Within LAK on r²SCAN geometries, an In atom (bonded to 5 O at 2.05 to 2.34 Å) in In-Zn-O in the amorphous phase (In:Zn at. ratio 2:1) (defect-free quenched configuration #8) (remark: such values missed their lab check, which had only other elements; a learned potential made the glass) is found to have a ¹¹⁵In quadrupolar coupling constant C_Q of -245 MHz.